First-principles data

* Co$_4$PtAl$_3$ [P4mm, #99]: MS1 (remark: doubtful: it includes the strain energy of another functional's geometry) enthalpy of formation -0.44 eV atom⁻¹
* Pb$_2$SnZnTe$_4$ [P4/mmm, #123]: mBEEF calculated bandgap 0.00 eV
* AgInGa$_5$ [P4/mmm, #123], +1.2% equibiaxial strain in (110): DFT (LDA) density of electronic states g(E) within roughly 0.2 eV on either side of the Fermi level 0.368 states/eV per atom
* Ba6Re2N6O [R-3], +0.8% biaxial strain in the (0001) plane: DFT-HSE06 magnetic moment 0.00 μB/atom
* Co$_2$RhNi$_2$Al$_5$ [Amm2, #38], under biaxial strain of +1% in the (010) plane, other dimensions fixed: DFT-PBEsol (remark: doubtful: the k-mesh, or the interpolation on it, may be too coarse) density of electronic states g(E) within roughly 0.2 eV on either side of the Fermi level 0.544 states/eV per atom
* Ga3AlAsBi3 [Pmm2]: DFT-PBEsol lowest ω$_{opt}$(Γ) (< 0 if imaginary) 29.15 cm^-1
* CS$_2$ (carbon disulfide) [Pbcn, #60], external pressure of 6 GPa: rVV10 (remark: doubtful) m$_h$* (harmonic average over directions) 0.556 m_e
* wurtsalt ZnZrN2 [P3m1]: DFT-HSE06 (remark: doubtful) CBM effective mass 0.79 m_e
* Pd$_2$Ge [P4/nmm, #129], +1.2% equibiaxial strain in (001): PET-MAD-S 1.6 (machine-learned potential) V/N 15.7 A^3/atom
* Lu$_3$O$_8$ [P$\bar{6}$2m, #189]: LDA+U V/N 13.3 A^3/atom
* WPd3 [Pm-3n]: DFT-PBEsol K$_0$ 252 GPa
* Pt$_2$Ni [P$\bar{3}$m1, #164]: DFT-HSE06 magnetic moment 0.68 μB/atom
* SnGeO$_4$ [Cmmm, #65]: rigid-ion Morse (force field) (remark: without LO-TO splitting) highest phonon wavenumber at q = 0 (without LO–TO splitting) 917 cm^-1
* Zn$_3$BeN$_2$O [P4/mmm, #123]: TM (remark: doubtful: the cell isn't fully relaxed) V/N 10.2 A^3/atom
* CoPd$_2$AuIn$_2$ [P$\bar{4}$m2, #115]: DFT (LDA) density of electronic states g(E) within roughly 0.2 eV on either side of the Fermi level 1.157 states/eV per atom, degree of spin polarisation around E$_F$ -74.20 %, maximum local spin moment 1.267 μB
* LaCu2Ga [P63/mmc]: DFT-PBEsol enthalpy of formation -0.32 eV atom⁻¹